Simulation summary

PW91 gives a 2D form of ordered TiS$_{0.5}$Se$_{1.5}$ an ionization potential of 6.07 eV.
PBEsol gives Ga$_2$InAs$_3$ (P3m1, No. 156) a Hill-averaged shear modulus G$_H$ of 34.49 GPa, a Young's modulus (Voigt–Reuss–Hill average) of 87.46 GPa, an elastic stiffness constant C$_{11}$ of 112.6 GPa, an elastic stiffness constant C$_{12}$ of 39.82 GPa, an elastic stiffness constant C$_{13}$ of 33.19 GPa and an elastic stiffness constant C$_{33}$ of 127.6 GPa.
PBE gives Ru$_2$LaSi$_2$ (I4/mmm, No. 139) a density of states within about 0.2 eV of the Fermi energy of 0.435 states/eV per atom.
r²SCAN gives Ti$_3$ZrSi$_3$Ge (Pm, No. 6) a d$_{min}$(Zr–first shell) of 2.634 Å and a longest Zr–neighbour distance in the first coordination sphere of 2.944 Å.
PBEsol predicts that NiCoIn (P63/mmc) (on the lattice of NiAuIn) has a magnetic moment per atom of 0.54 μ_B/atom.
PW91 gives TaTiGe2Si2 (F222) (remark: doubtful: it includes the strain energy of another functional's geometry) an enthalpy of formation of -0.37 eV/atom.
PBEsol gives Cs4InNbBr12 (R-3m) (+1.6% uniaxial strain along [11-20], other dimensions held) a computed band-gap energy of 0.52 eV.
BLYP predicts that spinel Co$_2$SiO$_4$ (+1% biaxial strain in the (001) plane) has a density of states within about 0.4 eV of the Fermi energy of 0.593 states/eV per atom, a spin polarization near the Fermi level of -99.43 % and a maximum site-projected spin moment of 2.535 μB. When unstrained Co2SiO4 (Pnma) is measured, the ordered moment is 3.35 μB (single crystal, for Co, Co2 site (4c), neutron diffraction).
PBE gives AlLaLi$_2$ (Fm-3m, No. 225) a minimum optical phonon frequency ω$_{min}$ at the Γ point (imaginary modes negative) of 155.0 cm-1.
PBEsol gives AlTi$_6$SiC$_4$ (P-6m2, No. 187) (-1.5% biaxial strain in the (0001) plane) a density of states within about 0.4 eV of the Fermi energy of 0.319 states/eV per atom, an energy difference ΔE with respect to the unstrained lattice of 7.455 meV atom⁻¹ and an average in-plane normal stress (+ tensile, − compressive) of -6.529 GPa.
PBE predicts that NiCoFe$_2$ (P2/m, No. 10) has a density of states within about 0.2 eV of the Fermi energy of 0.942 states/eV per atom, an average v$_F$ of 2.733 10⁵ m/s, a spin polarization near the Fermi level of -67.34 % and a maximum site-projected spin moment of 2.671 μB.
PBE predicts that GaSb has an enthalpy of formation of -0.16 eV/atom. Experiment gives GaSb (F-43m) a formation enthalpy of -41.86 kJ/mol (298 K).